Simulation summary

r2SCAN gives an O atom (bonded to 4 In; 3.58 Å from the defect) at an O vacancy (charge 0; the missing O was bonded to 3 In; nearest metals In at 1.7 Å, In at 1.8 Å, In at 2.1 Å, In at 3.5 Å and In at 3.8 Å) in amorphous In-Zn oxide (In:Zn = 5:1) (remark: not checked against measurements; a learned potential made the glass; it may ionize in a larger cell; with the core hole its sign may differ) an initial-state oxygen 1s core-electron binding energy minus its mean value in the film without defects of 0.20 eV and an initial-state oxygen 1s core-electron binding energy minus that of the same atom without the defect of -0.19 eV.

HISS gives a C dopant on an O site in bixbyite indium(III) oxide (net spin 1 μB at charge +5 and 0 μB at charge +4, in a metastable form at charge +4) (remark: it has rearranged away from the named sites; one charge is never the lowest (negative U); the same atoms are lower as another defect; an unsure charge correction; the host also self-traps holes; from an extrapolated curve; such barriers missed their lab check, and real ones can be far lower) a Marcus barrier for valence-band hole capture by the +4 charge state of 0.46 eV.

r²SCAN+rVV10 predicts that iPrOH adsorbed on amorphous HfO2 with 6.7 F per nm² (coverage 0.84 per nm², intact) (remark: one small patch, and a learned potential made the glass; the surface is metastable, as it has a lower form; a bond of the surface opens) has an adsorbate charge state from Bader charge analysis (net charge, electron gain negative) of 0.09 e and a vacuum level shift upon adsorption of -0.70 eV.

RPBE//rev-vdW-DF2 gives AlH3(N(CH3)3)* → AlH3* + N(CH3)3* on the Pt(111) surface (remark: the path may rise further; it probably has a faster way to split; only an estimate, as no saddle converged; further bonds break past the saddle) an energy of the activated complex relative to the reactant in the gas phase of 0.69 eV.

optB88-vdW//rev-vdW-DF2 predicts that CH3CH2OH(ads) → CH3CH2O(ads) + H(ads) on Mo(110) at a C6H6 precoverage of 1.7 nm⁻² (1.75 nm² cell) (remark: not checked against measurements) has a reaction energy for separately adsorbed reactants and products of -1.68 eV.

RPBE on rescaled r²SCAN geometries predicts that F trapped at a vacancy of O in RuO2 [P42/mnm] (remark: not checked against measurements; run without spin, though r2SCAN would give the crystal moments) has a common logarithm of the vacancy content per matrix atom that puts half of the F in F–vacancy complexes at 100 °C of -81.0, a common logarithm of the vacancy content per matrix atom that puts half of the F in F–vacancy complexes at 400 °C of -44.6 and a common logarithm of the vacancy content per matrix atom that puts half of the F in F–vacancy complexes at 800 °C of -27.8.

RPBE on r²SCAN geometries gives Au migration by the vacancy mechanism in TaB2 [P6/mmm] (on Ta's site, paired with a vacancy of Ta) (remark: not checked against measurements; activation energies built on it missed their lab check) a migration energy in the (001) plane of 5.50 eV, an upper limit on the migration energy for diffusion in all three dimensions of 7.52 eV and a peak energy of the highest impurity–vacancy exchange step, measured from the most strongly bound impurity–vacancy pair of 5.50 eV.

RPBE on PBEsol geometries gives Ag-site Zn impurity at the edge dislocation (b = 1/2⟨110⟩) in elemental silver [Fm-3m] (Burgers vector 1/2⟨110⟩, line along ⟨112⟩, glide plane (111), one defect per 9.9 Å of line) (remark: the same calculation in r2SCAN missed its lab check) an E_b to the dislocation, positive if attractive of 0.12 eV.

B3LYP-D4/C-PCM predicts that the first intermediate in the aqueous cleavage of the Si-O bond of Si(OSiH3)F2-OSiH3 (a cluster model of SiO2) by acid hydrolysis with H3O⁺ (1 further explicit water, etchant at 1 mol/L, associative path; at this point: adduct) has a distance between the central Si and the leaving O of 1.617 Å.

r2SCAN gives an O atom (bonded to 2 In and 2 Ga; 3.07 Å from the defect) at an O vacancy (charge 0; the missing O was bonded to 4 In; nearest metals In at 1.7 Å, In at 1.9 Å, In at 2.3 Å, In at 2.4 Å and Ga at 3.5 Å) in a-InGaO (In:Ga = 2:1) (remark: not checked against measurements; a learned potential made the glass; it may ionize in a larger cell; with the core hole its sign may differ) an initial-state oxygen 1s core-electron binding energy minus its mean value in the film without defects of 0.24 eV and an initial-state oxygen 1s core-electron binding energy minus that of the same atom without the defect of 0.25 eV.

RPBE-D3//r²SCAN+rVV10 predicts that Ru(EtCp)2 adsorbed on fluorinated bixbyite Y2O3(111), with 3.1 bridging F per nm² (coverage 0.52 per nm², intact) (remark: not checked against measurements) has an E_ad (negative values indicate attraction to the surface) of -1.21 eV.

RPBE on rescaled r²SCAN geometries predicts that the V_Pt–Br complex in platinum dialuminide [Fm-3m] (Br next to 8 Al, including the vacancy's formation, Br taken from Br2 gas, removed Pt referred to the pure element) (remark: not checked against measurements) has a solution energy E_sol excluding zero-point energy of 2.71 eV and a dissolution energy with r2SCAN zero-point correction of 2.72 eV.

B2GP-PLYP-D3(BJ)//ωB97X-D3(BJ) gives the gas-phase ion-pair formation e⁻ + YCl2(NMe2) → YCl(NMe2)⁺ + Cl⁻ + e⁻ (remark: not checked against measurements) an E_th (thermochemical, 0 K) of 7.64 eV.

rev-vdW-DF2 predicts that an ordered monolayer of the carboxylic acid C5H10O2 (R-COOH → RCOO* + ½ H2, R = butyl) on bare TiC(100) surface (remark: this kind of calculation missed its lab check) has a packing density with the lowest energy per molecule among 3.57, 4.29 and 5.36 of 3.57 molecules/nm².

RPBE//rev-vdW-DF2 predicts that the elementary step NiCl2* → NiCl* + Cl* on NiAl(110) (Al/Ni termination, H precoverage 12.8 nm⁻²) (0.94 nm² cell) (remark: the layer rearranges into a higher form than its reference, and a lower one may exist; the barrier may be too high, as the path starts above the reactants' lowest state; the saddle has no imaginary mode on a rigid slab) has a forward barrier E_a,fwd, referenced to the adsorbed reactant of 0.39 eV.

r²SCAN ΔSCF on r²SCAN+rVV10 geometries gives a Si atom (bonded to H and N, and to 3 Ru of the surface) of intact adsorbed SiH3(NMe2) on Ru(0001), with a full layer of H in fcc hollows (coverage 0.99 per nm²) (remark: its lab check passed, but had no case like this) a Si 2p3/2 core-level binding energy relative to E_F (calibrated against one experimental peak) of 100.47 eV.